Simulation summary

At the r2SCAN+rVV10//rev-vdW-DF2 level, atomic O on acac-precovered Ru(0001) (2.5 acac/nm²) (1.59 nm² cell, acac: acetylacetonate) (remark: the same calculation in rev-vdW-DF2 missed its lab check on clean surfaces) shows a formation energy (against H2O(g) and H2(g)) of -0.54 eV.

According to rev-vdW-DF2, the reaction MoO2I* → MoOI* + O* on Si-terminated Mo3Si(110) has a Mo-O distance in the transition state (breaking bond) of 2.49 Å, a magnitude of the transition state's imaginary frequency (rigid slab) of 163 cm-1, a net Bader charge on the adsorbate in the transition state of -2.39 e and a zero-point correction to the forward barrier of -0.03 eV.

At the r2SCAN ΔSCF on r2SCAN+rVV10 geometries level, a C atom (in C9H22N3, which has no bond to the surface; bonded to 3 H and C; one of 4 alike) of reacted N,N'-diisopropyl-N'',N''-dimethylguanidine (turned into C9H22N3 (with H from the slab, with no bond to the surface)) on α-cristobalite SiO2(101) with 4.9 single silanols per nm² (coverage 0.61 per nm²) (remark: its lab check passed, but had no case like this; other products may be lower) shows a core-level C 1s binding energy (from the vacuum level of the adsorbate-free surface, calibrated to one measured line) of 290.85 eV.

At the B2GP-PLYP-D3(BJ)//ωB97X-D3(BJ) level, the gas-phase dissociative ionization e⁻ + PH2(OSiMe3) → PH(OSiMe3) + H⁺ + 2 e⁻ (remark: not checked against measurements) shows a thermochemical threshold energy at 0 K of 16.72 eV.

At the optB88-vdW//rev-vdW-DF2 level, the reaction Mo(N(CH3)2)4* → Mo(CH3NCH2)(N(CH3)2)3* + H* on Mo(110) (remark: the same calculation in rev-vdW-DF2 missed its lab check) shows an activation barrier from the adsorbed reactant of 0.45 eV and an energy of the transition state relative to the gas-phase reactant of -3.53 eV.

According to r2SCAN+rVV10, tetragonal (P42/nmc) Hf₀.₅Zr₀.₅O₂ co-doped with 6.25 at.% In and 6.25 at.% Ta (cation basis) (0 GPa, Hf₁₄Zr₁₄In₂Ta₂O₆₄ quasirandom supercell, single configuration) has a density of 8.371 g/cm³ and an effective polar phonon frequency of 171 cm-1.

At the r2SCAN with half a core hole level, an O atom (neighbours Ga at 1.84 Å (which has 4 O), Zn at 1.91 Å (4 O), In at 2.12 Å (5 O)) in amorphous InGaZnO_x (In/Ga/Zn molar ratio 1/1/2) (pristine structure from quench run 3, 1 eV line broadening, absolute energy scale set by the measured peak of ZnO) (remark: not checked against measurements; a learned potential made the glass) shows a peak cross-section of the O K-edge absorption (1st of 2 peaks) of 0.74 Mb and a peak cross-section of the O K-edge absorption (2nd of 2 peaks) of 1.45 Mb.

At the r²SCAN level, polar Pca2₁ Hf₀.₅Zr₀.₅O₂ containing Ca on 3.12% of cation sites together with compensating O-site vacancies on 1.56% of O sites (Zr₁₆Hf₁₅CaO₆₃ SQS (one configuration), (111) film strained biaxially by +2%, collective polarization reversal, anions crossing the cation planes, Pbcm-mediated) (remark: the same calculation in r2SCAN+rVV10 missed its lab check; real films switch at far lower fields) shows an intrinsic coercive field from the path's steepest slope (forward) of 18.2 MV/cm and an intrinsic coercive field from the path's steepest slope (backward) of 17.3 MV/cm.

According to RPBE//rev-vdW-DF2, OH adsorbed on the (111) face of rhodium with an existing adlayer of 1.9 acac/nm² (1.57 nm² cell, acac: acetylacetonate) (remark: the same calculation in rev-vdW-DF2 missed its lab check on clean surfaces) has a formation energy (against H2O(g) and H2(g)) of 0.43 eV.

According to r2SCAN+rVV10//rev-vdW-DF2, Si₃H₈* + F* → SiH₃SiH₂SiH₂* + HF* on Si-terminated RhSi(011) (MnP-type, b < a < c) (remark: the same calculation in rev-vdW-DF2 missed its lab check; only an estimate, as no saddle converged) has an activation barrier from the separately adsorbed reactants of 1.61 eV.

According to optB88-vdW//rev-vdW-DF2, the reaction HfCl4* + Si* → HfCl3* + SiCl* on Si-terminated HfSi(210) (axes b < c < a) (remark: the same calculation in rev-vdW-DF2 missed its lab check; the barrier may be too low, as DFT didn't follow the whole path) has an activation barrier from the separately adsorbed reactants of 1.49 eV.

According to r2SCAN+rVV10//rev-vdW-DF2, the reaction CH2CCHCC* → CHCCHCC* + H* on Sc/Si-terminated ScSi(010) (axes c < a < b) (remark: the same calculation in rev-vdW-DF2 missed its lab check) has an activation barrier from the adsorbed reactant of 1.13 eV.

At the HSE06 on r2SCAN+rVV10 geometries level, zinc-blende Al₀.₇₅Sc₀.₂₅N doped with 12.5% Zn on the cation sublattice and compensated by 4.17% vacancies on the N sublattice (0 GPa, Al₃₀Sc₁₂Zn₆N₄₆ quasirandom supercell, single configuration) (remark: not checked against measurements) shows an energy relative to the wurtzite phase of 77.4 meV per formula unit.

According to RPBE on rescaled r2SCAN geometries, C trapped at a vacancy of Al in PtAl2 (Fm-3m) (C next to 4 Al and 1 Pt, host Pt displaced off the lattice sites, including the vacancy's formation, C taken from diamond, removed Al referred to the pure element) (remark: not checked against measurements) has a solution energy (without zero-point energy) of 3.77 eV.

According to PBEsol, Ca₃Ni₄Ga₄ (#217) (crystal structure from r2SCAN) has a ballistic conductance per area (across the (001) plane) of 0.310 ×10¹⁵ S/m², a ballistic conductance per area (across the (110) plane) of 0.332 ×10¹⁵ S/m² and a ballistic conductance per area (across the (111) plane) of 0.347 ×10¹⁵ S/m².

According to LC-ωPBE-D3(BJ)/SMD//B3LYP-D4, wet-chemical oxidation of the Ge–Ge bond in the germanium model Ge(OH)₃-GeH₃ with aqueous H₂O₂ as the oxidant (reactants plus 3 explicit H2O, etchant conc. 1 M, multistep oxidative route) (remark: this method missed its lab check) has a Gibbs energy of the reactant complex relative to the separated reactants (25 °C) of 23.1 kJ/mol, a Gibbs energy of the intermediate relative to the separated reactants (adduct, 25 °C) of 89.6 kJ/mol, a Gibbs energy of the second transition state relative to the separated reactants (Ge-O forms, Ge-Ge breaks and O-O breaks, 25 °C) of 147.6 kJ/mol and a Gibbs energy of the product complex relative to the separated reactants (25 °C) of -346.1 kJ/mol.

According to ωB97X-D3(BJ), the gas-phase protolysis Co(tmeda)Cl2 + CH3OH → Co(tmeda)(CH3O)Cl + HCl (tmeda: tetramethylethylenediamine) has a Co-Cl distance (reacting bond in the first reactant) of 2.21 Å, a Co-Cl Mayer bond order (reacting bond in the first reactant) of 0.85, a Hirshfeld charge on the Co in the first reactant of 0.26 e, a H-O distance (reacting bond in the second reactant) of 0.96 Å and a H-O Mayer bond order (reacting bond in the second reactant) of 0.98.

At the LAK on r2SCAN geometries level, an O atom (bonded to 1 In and 1 Ga; 3.94 Å from the defect) at interstitial H (charge -1; as a hydroxyl; nearest metals Zn at 2.5 Å, Ga at 2.7 Å, Ga at 2.8 Å, Zn at 2.8 Å and In at 2.9 Å) in a-InGaZnO₄ (cooling rate 3 K/ps) (remark: such values missed their lab check; a learned potential made the glass; metals trap two of the electrons, and in HSE06 such forms are almost never as stable as charge +1; the sign means little, as η is near 1) shows a quadrupole coupling C_Q of ¹⁷O of 4.73 MHz.

At the r2SCAN+rVV10 level, one Fe atom on free-standing graphene with a Stone-Wales defect (adsorbed state, relaxed) (remark: this method missed its lab check) shows a distance from the sheet's mid-plane of 1.75 Å.

At the r²SCAN level, a Zn atom (bonded to 4 O; 2.64 Å from the defect) at an O vacancy (charge 0; the missing O was bonded to 2 In and 2 Zn; nearest metals In at 1.4 Å, Zn at 2.2 Å, Zn at 2.6 Å, Zn at 2.6 Å and In at 2.7 Å) in amorphous InGaZnO_x (In/Ga/Zn molar ratio 5/1/6) (remark: not checked against measurements; a learned potential made the glass; with the core hole its sign may differ) shows an initial-state Zn 1s binding-energy shift (relative to its element's mean in the defect-free film) of 0.15 eV and an initial-state Zn 1s binding-energy shift (relative to the same atom without the defect) of 0.26 eV.

At the PBEsol level, wz-AlN:Zn,W with 6.25% Zn and 2.08% W as percentages of all cation sites (zero pressure, single Al₄₄Zn₃WN₄₈ SQS realization, uniform (no nucleation or domain walls) switching through the layered hexagonal structure) (remark: not checked against measurements) shows a switching barrier of 176.5 meV per formula unit, an energy of the reversed state relative to the start, with the dopants left in place of -5.3 meV per formula unit and a spontaneous polarization (half the charge switched along c) of 132.1 μC/cm².

At the r²SCAN level, the Al-Al pair (Al_Hf–Al_Zr) in ordered Hf₀.₅Zr₀.₅O₂ (#7) (polar orthorhombic phase, Hf and Zr in alternate (001) planes, charge -2, atom: O with 1 Al at 1.88 Å, 1 Zr at 2.03 Å and 1 Hf at 2.15 Å, 1.9 Å from the defect) shows a Bader charge of O (ground state) of -1.38 e and a change in the Bader charge of O (from the perfect crystal) of -0.04 e.

According to r2SCAN+rVV10, the band of the O-H stretch of hydrogen-bonded OH2 bonded to Ga (the highest in wavenumber of 5 such; one mode per cell) on GaN(0001), with OH on three in four of the top Ga atoms and H2O on the rest (1.0 nm² cell) (remark: the slab has an unscreened polarization field) has a harmonic wavenumber of 3286 cm-1 and a harmonic wavenumber with D in place of H of 2396 cm-1.

At the DD-RSH-CAM level, Br on the Se site in orthorhombic germanium monoselenide (remark: a charge may not be stable; this method missed its lab check) shows a transition level above valence band (+1/-1) of 1.22 eV and a transition level below conduction band (+1/-1) of 0.07 eV.